Simulation summary

K2Mn3(HPO3)4 in R-3m by r2SCAN+U → formation energy from the elements -2.03 eV atom⁻¹
DySe in Fm-3m by PBEsol with the coupling to phonons → electronic specific heat coefficient γ 3.86 mJ/(mol K²)